r2SCAN run on amorphous InGaZnO4 of low density (5.24 g/cm³), O atom (bonded to 2 Ga and 1 Zn; 3.84 Å from the defect) at interstitial H (charge +1; as a hydroxyl; nearest metals Ga at 2.5 Å, Zn at 2.7 Å, In at 2.9 Å, Ga at 3.0 Å and In at 3.0 Å) (remark: not checked against measurements; a learned potential made the glass; without the cell's charged background, about 0.2 eV higher per unit of positive charge; with the core hole its sign may differ) finished: initial-state O 1s binding energy relative to the average for oxygen in the defect-free film = 0.40 eV, change in the atom's initial-state O 1s binding energy on introducing the defect = 0.06 eV
r²SCAN-D4//ωB97X-D3(BJ) run on gas-phase dissociative electron attachment e⁻ + AlH3(NHMe2) → AlH3⁻ + HNMe2 (remark: not checked against measurements) finished: thermodynamic threshold energy at 0 K = 0.84 eV
DD-RSH-CAM run on disilicon dinitride oxide (Cmc2_1), Sr substitutional on Si (remark: this charge state isn't settled) finished: shortest Sr–O separation, defect charge +4 = 2.40 angstrom, distance of the Sr atom from the lattice site, charge +4 = 2.75 angstrom, shortest Sr–O separation, defect charge +3 = 2.22 angstrom, distance of the Sr atom from the lattice site, charge +3 = 2.68 angstrom, shortest Sr–O separation, defect charge +2 = 2.24 angstrom, distance of the Sr atom from the lattice site, charge +2 = 2.49 angstrom
LDA run on layered hexagonal (held flat) GaN with In on 33.3% of the cation sites, clamped to the wurtzite phase's (0001) plane at +3% biaxial strain, one quasi-random Ga32In16N48 cell (remark: not checked against measurements) finished: unit-cell edge length a = 3.366 angstrom, cell length c = 4.907 angstrom
LAK on r²SCAN geometries run on a-InGaZnO (In:Ga:Zn = 4:2:3), Zn atom (bonded to 4 O; to 5 O without the defect; 1.87 Å from the defect) at an O vacancy (charge 0; the missing O was bonded to 2 In, 1 Ga and 1 Zn; nearest metals In at 1.7 Å, Zn at 1.9 Å, In at 2.5 Å, Ga at 2.6 Å and Zn at 3.5 Å) (remark: such values missed their lab check; a learned potential made the glass; it may ionize in a larger cell) finished: C_Q(⁶⁷Zn) = -8.8 MHz
PBEsol run on (110)-oriented silicon with hydrogen surface termination outside the reaction site, band of the Si-Si stretch of SiH3 bonded to Si (mixed with the motion of the slab's own bonds; one mode per cell) at the reacting site before the step SiH3* → SiH* + H2(g) (at two bonded surface atoms (Si-SiH3 and Si-H)), 1.3 nm² supercell (remark: not checked against measurements; less sure, as it couples to atoms that were held; rough, from few k-points) finished: in-plane IR intensity per cell (x + y) = 12 km/mol
PBE0-D3(BJ)//ωB97X-D3(BJ) run on the gas-phase ion-pair formation e⁻ + InCl3(PMe3) → InCl3⁻ + PMe3⁺ + e⁻ (remark: not checked against measurements) finished: thermodynamic threshold energy at 0 K = 6.72 eV
ωB97M-V/SMD//B3LYP-D4 with 12 explicit outer waters plus a DLPNO-CCSD(T) correction found without them run on the aqueous equilibrium [SiO(OH)3]⁻ + C4H6O6 ⇌ [Si(C4H4O6)(OH)3]⁻ + H2O, ligand, in any protonation state: L-tartrate (remark: not checked against measurements, and ωB97M-V/SMD's mean absolute error on binding constants is 1.8 log units) finished: log10 equilibrium constant (25 °C) = 5.8
r²SCAN+rVV10 run on polar o-phase (Pca21) ZrO2 (001) film with 6 layers of metal ions and vacuum on both sides, 1 HCl added per 27 Å² cell on each of the two surfaces, polar c axis, (+) and (−) faces those of the as-cut slab (remark: not checked against measurements; the film left that phase as it relaxed, and what it became depends on the search; sensitive to the arrangement of H) finished: vacuum level offset ΔE_vac (positive polar face minus negative polar face) = -0.26 eV
PBEsol run on rutile TiO2 with 1 Sc for Ti and 1 interstitial H in 16 formula units, lowest arrangement found, stress-free, space group P1, the ideal rutile cell's axes a ≤ b (remark: not checked against measurements; the rutile cell can't hold a distortion that may lower it) finished: unit-cell edge length a = 4.576 angstrom, unit cell parameter b = 4.652 angstrom, unit-cell dimension c = 2.960 angstrom, cell volume divided by the number of formula units = 31.50 Å3, largest departure of a unit-cell angle from 90° = 0.7 degrees
harmonic transition-state theory on rev-vdW-DF2 run on the reaction SiCl2F2* → SiCl2F* + F* on Si-terminated C54-TiSi2(111) (remark: this method missed its lab check on barriers; DFT didn't follow the whole path) finished: log10 kf(200 °C) in s⁻¹ = 4.9, log10 kf(300 °C) in s⁻¹ = 6.1, log10 kf(400 °C) in s⁻¹ = 7.0, log10 kb (s⁻¹ per site, unit coverages) at 300 °C = 3.4, log₁₀ of the surface reaction probability per collision from the gas phase at 300 °C = -7.6
rev-vdW-DF2 run on SiCl3F(ads) on hex. MoSi2(10-11) (Si-term.) finished: ΔZPE_ads = 0.02 eV, net Bader charge of the adsorbate = -0.04 e, change in work function due to adsorption of one adsorbate per 1.07 nm² = 0.06 eV, highest harmonic vibrational frequency of the adsorbate = 900 cm-1